Simulation summary

* B3 aluminum monophosphide, substitutional F on the P site (F_P), defect charge +2, F relaxes away from the ideal site: GGA-PBEsol distance from F to Al (the 2 nearest Al among the neighbors of F and of its starting site) 1.92 Å, stretching force constant between F and Al (the 2 nearest Al among the neighbors of F and of its starting site) 2.5 eV/Å², distance from F to Al (the 3rd to 4th nearest Al among the neighbors of F and of its starting site) 3.47 Å, stretching force constant between F and Al (the 3rd to 4th nearest Al among the neighbors of F and of its starting site) -0.4 eV/Å²
* amorphous In-Ga-Zn oxide (In:Ga:Zn = 1:1:4), O atom (bonded to 1 In, 1 Ga and 2 Zn; 3.04 Å from the defect) at an O vacancy holding one H (charge -1; as H on metal; the missing O was bonded to 1 In and 3 Zn; nearest metals Zn at 1.6 Å, Zn at 1.8 Å, In at 2.0 Å, Zn at 2.1 Å and Zn at 3.5 Å): LAK on r2SCAN geometries (remark: such values missed their lab check; a learned potential made the glass; it may ionize in a larger cell; metals trap two of the electrons, and in HSE06 such forms are almost never as stable as charge +1; the sign means little, as η is near 1) quadrupole coupling C_Q of ¹⁷O -1.80 MHz
* bare Si(100) slab with p(2×2) dimer buckling, C atom (bonded to 2 H, N and C; one of 2 alike) of intact adsorbed HNEt2, adsorbed at an areal density of 0.85/nm²: HSE06 ΔSCF on r2SCAN+rVV10 geometries core-level C 1s binding energy (from the vacuum level of the adsorbate-free surface, calibrated to one measured line) 291.53 eV
* TaNiP (space group Pnma, no. 62), DFT-r2SCAN optimised structure, b_0 < a_0 < c_0: GGA-PBEsol ballistic conductance per area (across the (111) plane) 0.184 ×10¹⁵ S/m²
* Mo(110) with no preadsorbed species, band of the up-and-down vibration of H bonded to three Mo (mixed with the in-plane vibration of H bonded to three Mo; one mode per cell) at the reacting site after the step NH3 → NH2* + H* (NH3 dissociates at a bond to H), simulation cell of 1.1 nm²: rev-vdW-DF2 (remark: such values missed their lab check in r2SCAN+rVV10; the product may have lower forms) harmonic wavenumber 1179 cm-1
* low quartz (silicon(IV) oxide), P–vacancy defect pair (P_Si–V_O), total magnetic moment 1 μB for q = +2 and 0 μB for q = +1, metastable configuration at q = +1: HSE transition level above valence band (+2/+1) 1.83 eV, transition level below conduction band (+2/+1) 5.99 eV
* tantalum(IV) carbide (TaC) (space group Fm-3m, no. 225), Co solute, Δμ_i ≤ 0 and vacancy E_f ≥ 0 as the only bounds on the rich limits, no limits from other compounds: PBEsol on r2SCAN geometries (remark: the same calculation in r2SCAN missed its lab check) equilibrium activation energy of diffusion by Ta vacancies, from its most stable site (Ta-rich) 7.80 eV, equilibrium activation energy of diffusion by C vacancies, from its most stable site (Ta-rich) 2.52 eV, equilibrium activation energy of diffusion by Ta vacancies, from its most stable site (C-rich) 7.00 eV, equilibrium activation energy of diffusion by C vacancies, from its most stable site (C-rich) 3.43 eV
* a-HfO2 with an OH site density of 6.7 sites/nm², diethyl disulfide adsorbed, cell footprint 1.19 nm², gas pressure set to 10 Pa: transition-state theory on optB88-vdW//r2SCAN+rVV10 (remark: not checked against measurements; one patch of a glass that a learned potential made) log10 of the equilibrium fractional coverage by the intact molecule, ignoring reactions (250 °C) -1.0
* GaN (space group P63mc), H on N's site at the threading edge (a-type) dislocation, Burgers vector 1/3⟨11-20⟩, line along [0001], glide plane (1-100), core structure: 5/7 ring, one defect per 10.4 Å of line: HSE06 on r2SCAN geometries (remark: not checked against measurements) most stable charge state (at the core, Fermi level 51% of the way up the gap) 0.00 e, most stable charge state (in the bulk, Fermi level 51% of the way up the gap) 2 e, transition level above the bulk valence band (+2/0, in the bulk) 2.28 eV
* zinc-blende SiGe, Sb–vacancy defect pair (Sb_Si–V_Ge), ordered alloy, total magnetic moment 1 μB for q = 0 and 0 μB for q = -1: DD-r2SCAN (remark: the same atoms are lower as another defect; may be a broken-symmetry spin state; it has rearranged away from the named sites; a lower electronic state was found; such values missed their lab check) vertical emission energy if radiative (electron capture at charge 0) 0.21 eV, vertical photoionization energy (electron release from charge -1) 0.77 eV, vertical emission energy if radiative (hole capture at charge -1) 0.33 eV, vertical photoionization energy (hole release from charge 0) 0.89 eV
* gas-phase dissociative electron attachment e⁻ + iPr-amd → (CH3)2CHNC(CH3)NC(CH3)2⁻ + H, parent molecule: the neutral radical of the N,N'-diisopropylacetamidinato ligand: B2GP-PLYP-D3(BJ)//ωB97X-D3(BJ) (remark: not checked against measurements) thermochemical threshold energy at 0 K 1.49 eV
* amorphous Si3N4 with 4.3 NH2 and 4.3 NH per nm², reaction ZrCp(NMe2)3 → ZrC11H23N3* (in which the surface's N-Si bond parts; ZrCp(NMe2)3 = (cyclopentadienyl)tris(dimethylamido)zirconium), 1.16 nm² cell: optB88-vdW//r2SCAN+rVV10 (remark: not checked against measurements; its edge-sharing tetrahedra may be unusually reactive; one patch of a glass that a learned potential made; other bonds change too; the slab has a lower form) reaction energy (from the separated reactants to the adsorbed products, with the surface annealed) -1.70 eV
* indium gallium zinc oxide (InGaZnO4) (space group P2/m, no. 10), Hf–vacancy defect pair (Hf_In–V_O), in the cation-ordered cell, at the In site with 6 O nearest neighbours (average bond 2.19 Å) and the O site with 3 In and 1 Zn nearest neighbours (average bond 2.12 Å), spin moment 1 μB for charge +2 and 0 μB for charge +1, with the charge-+2 state metastable: r²SCAN (remark: one charge is never the lowest (negative U); the pair isn't bound at some charges; from an extrapolated curve; such values missed their lab check) relaxation energy (charge +1, from the geometry of charge +2) 0.90 eV
* elementary step *HCHO → *HCO + *H on the Ni/Si-terminated (010) facet of NiSi in the cell setting with b < a < c: r2SCAN+rVV10//rev-vdW-DF2 (remark: the same calculation in rev-vdW-DF2 missed its lab check) activation barrier from the adsorbed reactant 0.92 eV, energy of the transition state relative to the gas-phase reactant -1.85 eV
* gas-phase dissociative electron attachment e⁻ + RhCp(N2) → RhCp⁻ + N2: r2SCAN-D4//ωB97X-D3(BJ) (remark: not checked against measurements; a ground state's spin is unsure) thermochemical threshold energy at 0 K 0.43 eV
* gaseous ZnFI⁻, doublet, anion of: fluoroiodozinc: ωB97X-D3(BJ) zero-point energy 0.048 eV
* reaction Ir(acac)3* + O* → Ir(CH3C(O)CC(CH3)O)(acac)2* + OH* on Ir(111) precovered with 5.0 O per nm², 1.61 nm² cell, acac: acetylacetonate: r2SCAN+rVV10//rev-vdW-DF2 (remark: the same calculation in rev-vdW-DF2 missed its lab check on clean surfaces' barriers; the barrier may be too high, as the path starts above the reactants' lowest state) activation barrier from the separately adsorbed reactants 1.30 eV
* zinc monoxide (ZnO), substitutional Pt on the Zn site (Pt_Zn), charge +1, spin 1/2, about Cs symmetry, nucleus: Zn with 4 O at 1.96 to 2.01 Å, 3.05 Å from the atom with the most spin, mean of 2 alike: HSE quadrupole coupling eQVzz/h of ⁶⁷Zn 7.78 MHz, field-gradient asymmetry η 0.53, net spin on the atom (in its Voronoi cell) 0.010 electrons, net s spin on the atom (in its PAW sphere) -0.002 electrons, net p spin on the atom (in its PAW sphere) -0.001 electrons, net d spin on the atom (in its PAW sphere) 0.006 electrons
* Ba-substituted polar orthorhombic ZrO2 with Ba on 3.12% of cation sites and 1.56% of the O sites vacant to compensate it, (111) film with ε_xx = ε_yy = +3% in the film plane, one quasirandom Zr31BaO63 supercell, monodomain, index 1 for the long axis, index 3 for the polarization direction relative to fluorite: GGA-PBEsol (remark: not checked against measurements) piezoelectric constant e33 -1.81 C/m², piezoelectric constant e31 -3.14 C/m², piezoelectric constant e32 -2.61 C/m², piezoelectric constant e15 -0.56 C/m², piezoelectric constant e24 0.66 C/m²
* gas-phase dissociative electron attachment e⁻ + NHiPr → NiPr + H⁻, parent molecule: isopropylaminyl radical: B2GP-PLYP-D3(BJ)//ωB97X-D3(BJ) (remark: not checked against measurements) thermochemical threshold energy at 0 K 3.06 eV
* Sc-N bond breaking by H3PO4(aq) in ScN modeled as a Sc(OH)2(H2O)-NHSc(OH)2(H2O) cluster, with 3 extra explicit water molecules and 1 M etchant, route where the new group first attaches to the metal: PBE0-D3(BJ)/SMD//B3LYP-D4 (remark: this method missed its lab check; the change with temperature is unreliable; rough, as its top isn't a saddle; the metal has fewer neighbors than in many solids, so may react far more easily than its film; the metal may hold too few waters; ωB97M-V's barriers on metals are below measured ones; forms with a further bridge, which can be much lower, were left out) log10 of the Eyring rate per bond in s⁻¹ (80 °C, 1 mol/L of etchant) 5.2, log10 of the Eyring rate per bond in s⁻¹ (160 °C, 1 mol/L of etchant) 6.9
* amorphous Al2O3 with 7.2 OH per nm², reaction O-H* + APTES → O-Si(OEt)2(C3H8N)* + EtOH (APTES = (3-aminopropyl)triethoxysilane), 1.11 nm² cell, gas at 10 Pa: transition-state theory on optB88-vdW//r2SCAN+rVV10 (remark: r2SCAN+rVV10 missed its lab check on sticking probabilities; crowded by its periodic images; one patch of a glass that a learned potential made; the slab has a lower form) log10 of the net rate per site in s⁻¹, ignoring competing reactions (150 °C) -2.2, log10 of the net rate per site in s⁻¹, ignoring competing reactions (250 °C) 0.5, log10 of the net rate per site in s⁻¹, ignoring competing reactions (350 °C) 2.3, log10 of the net rate per site in s⁻¹, ignoring competing reactions (450 °C) 2.8
* Rh(111) with adsorbed CH2CHCH: rev-vdW-DF2 (remark: this method missed its lab check) formation energy (against CH4(g) and H2(g)) 2.27 eV
* hexagonal lanthanum sesquioxide (space group P-3m1, no. 164), substitutional Y on the La site (Y_La), total spin moment of 1 μB in the +1 charge state and 0 μB in the 0 charge state: HSE (remark: the host also self-traps holes; such energies were too low in their lab check) vertical photoionization energy (hole release from charge +1) 1.98 eV